DFT (r2SCAN) run on SiC (#216), (110)[1-10] shear loading, all other σ_ij = 0 (remark: not checked against measurements; another distortion may set in much earlier) finished: engineering shear strain γ at the ideal shear strength = 49 %
r2SCAN+rVV10 on rev-vdW-DF2 geometries run on (110) face of Si with one Si–H bond per top-layer atom, ordered monolayer of the alkene C14H28 (Si-H* + R-CH=CH2 → Si-CH2CH2R*, R = dodecyl), surface density 3.19 molecules per nm², 2 in each cell (remark: not checked against measurements) finished: grafting energy per molecule from the vapour onto the ungrafted surface (favourable when negative) = -2.32 eV
hybrid DFT (HSE06) run on As DB (AsGaIn back-bonded) near Al2O3/In0.5Ga0.5As(001) with As termination, 1.3 Å into the In0.5Ga0.5As from interface 1, the upper As-terminated (001) face of In0.5Ga0.5As against Al2O3, total charge 0, reaction: among the atoms of As-H + HCl, a step that breaks As-H and As-H and forms H-H (remark: one path at one site in one model; a more direct path may be much lower; not checked against measurements) finished: E_TS − E_IS = 1.82 eV, barrier height for the reverse reaction = 0.93 eV
DFT (r2SCAN) run on Ga3AlP4 (P-43m), Ag on Al's site, an ordered alloy (remark: the spin is unsure) finished: unpaired-spin count for q = +1 = 3, unpaired-spin count for q = -1 = 1, unpaired-spin count for q = -2 = 0.0, m_loc(Ag), q = +1, PAW-sphere projection = 0.34 μB
HSE06 + transition-state theory with r2SCAN prefactors run on H at an interstitial site in amorphous In-W oxide (In:W = 5:1 at. ratio), structure 3, 165 atoms per cell (remark: a learned potential made the glass; the activation energy is too high, to judge by measurements on In-Ga-Zn oxides) finished: activation energy of the defect diffusion coefficient, charge +1, 100–400 °C = 1.12 eV, log10 of the diffusion pre-exponential factor D_0 in cm²/s, charge state +1, 100 to 400 °C = -1.7
rev-vdW-DF2 run on CH3O adsorbed on Ru(0001) precovered with 1.9 (MeCp) per nm², 1.59 nm² cell (remark: this method missed its lab check on clean surfaces; the clean surface's cell may differ in width) finished: change in adsorption energy relative to the clean surface (positive = weaker binding) = 0.09 eV
LAK on r2SCAN geometries run on In-Ga-Zn oxide (amorphous, 2:3:1 metal atomic ratio), O atom (bonded to 3 In and 1 Zn; 3.98 Å from the defect) at interstitial H (charge +1; as a hydroxyl; nearest metals Ga at 2.4 Å, In at 2.5 Å, Ga at 2.5 Å, Ga at 2.8 Å and Ga at 3.0 Å) (remark: such values missed their lab check; a learned potential made the glass; includes a lasting rearrangement of the glass) finished: electric quadrupole coupling constant C_Q of the O-17 nucleus = 2.71 MHz
r2SCAN+rVV10 run on hydroxylated monoclinic HfO2(-111), with 2.3 terminal OH and 2.3 bridging OH per nm², band of the rock of CH2 bonded to C and Ga (3 modes per cell) at the reacting site after the step O-H* + GaEt3 → O-GaEt2* + C2H6, 1.3 nm² cell (remark: the product may have lower forms) finished: fraction of the band's vibrational character from the assigned motion = 45 %
r2SCAN ΔSCF on r2SCAN+rVV10 geometries run on Ge(100)-2×1 surface saturated with H–Ge–Ge–OH dimers, all oriented the same way within a row, surface O atom (bonded to Ge, and to Al of the adsorbate; level with the adsorbate-free surface's top heavy atom) beside the adsorbed product of the step O-H* + AlMe2(OiPr) → O-AlMe(OiPr)* + CH4, θ = 0.78 nm⁻² (remark: its lab check passed, but had no case like this; the product may have lower forms) finished: E_B(O 1s) (adsorbate-free surface E_vac = 0, calibrated to one experimental line) = 534.43 eV
r2SCAN ΔSCF run on amorphous Ga-Zn mixed oxide with a molar Ga-to-Zn ratio of 1:5, O atom (neighbours Ga at 1.83 Å (which has 4 O), Zn at 2.04 Å (4 O), Zn at 2.08 Å (4 O), Zn at 2.23 Å (5 O); 3.88 Å from the defect) at an O vacancy (charge +2; the missing O was bonded to 4 Zn; nearest metals Zn at 1.6 Å, Zn at 1.9 Å, Zn at 2.2 Å, Zn at 2.5 Å and Zn at 3.1 Å) (remark: not checked against measurements; a learned potential made the glass; includes a lasting rearrangement of the glass; without the cell's charged background, about 0.2 eV higher per unit of positive charge) finished: oxygen 1s core-level binding energy minus its mean value in the film without defects = -0.10 eV
hybrid DFT (HSE06) run on missing O atom with added F near the SiO2/Si(001) interface (model 2), at a depth of 0.8 Å in the Si from interface 1 (remark: one site in one model; the passivant doesn't stay bonded at the defect; not checked against measurements) finished: energy required to remove the F atom to a free neutral atom at fixed defect charge 0 = 3.72 eV
PW6B95-D3(BJ) on a saddle from the learned potential OrbMol-v2 run on reaction CrO2Cl2(g) + SiHCl3(g) → CrO2(SiCl3)Cl(g) + HCl(g) (remark: not checked against measurements; DFT didn't confirm this saddle) finished: electronic energy change from the separated reactants to the transition structure on the singlet potential energy surface = 150.2 kJ mol⁻¹
r2SCAN+rVV10 run on hydroxylated α-Al2O3 (0001) with a bridging OH density of 15.3 nm⁻², reaction O-H* + Al(iPr)3 → O-Al(iPr)2* + C3H8 (first ligand exchange), periodic cell with a 1.37 nm² cross section (remark: the saddle covers only part of the step; charges from the smooth valence density) finished: net charge on the reacting H atom from Bader analysis of the transition state = 0.33 e, net charge on the reacting Al atom from Bader analysis of the transition state = 2.31 e, net charge on the reacting C atom from Bader analysis of the transition state = -0.40 e
ωB97M-V/SMD//B3LYP-D4 run on the aqueous cleavage of the Ga-O bond of Ga(OH)2(H2O)-OZn(OH)(H2O)2 (a cluster model of an oxide of In, Ga, Zn or Sn, such as IGZO or ITO) by HCl, 3 further explicit waters, etchant at 1 mol/L, its parts already together, a path on which the metal first binds the new group (remark: this method missed its lab check; the metal has fewer neighbors than in many solids, so may react far more easily than its film; the metal may hold too few waters; ωB97M-V's barriers on metals are below measured ones; forms with a further bridge, which can be much lower, were left out) finished: continuum solvation contribution to the Gibbs energy of activation at 25 °C = -12.6 kJ mol⁻¹, zero-point energy contribution to the Gibbs free energy of activation at 25 °C = -4.1 kJ mol⁻¹, thermal enthalpy contribution to the Gibbs free energy of activation at 25 °C = -1.4 kJ mol⁻¹, activation entropy term −TΔS‡ at 25 °C = 2.0 kJ mol⁻¹
PBEsol on r2SCAN geometries run on MoSi2 (#139), vacancy-mediated migration of Cr, Mo-site substitutional–vacancy pair, vacancy also on the Mo site (remark: not checked against measurements; an upper bound; activation energies built on it missed their lab check) finished: barrier to migration parallel to the (001) plane = 6.25 eV, upper bound on the 3D migration barrier = 8.19 eV, peak energy of the highest impurity–vacancy exchange step, measured from the most strongly bound impurity–vacancy pair = 5.61 eV
LAK on r2SCAN geometries run on amorphous In-Ga-Zn oxide (In:Ga:Zn = 2:1:2), hydroxyl's H at an O vacancy holding two H (charge +2) (remark: such values missed their lab check, which had only other elements; a learned potential made the glass; some sites aren't minima in HSE06; some sites include a lasting rearrangement of the glass) finished: mean magnitude of the ²H quadrupolar coupling constant C_Q over 7 sites = 0.220 MHz, ²H quadrupole coupling e²qQ/h (C_Q), smallest magnitude among 7 sites = 0.149 MHz, highest absolute value of C_Q(²H) across 7 sites = 0.274 MHz, SD (1σ) of abs(C_Q) for ²H over 7 sites = 0.046 MHz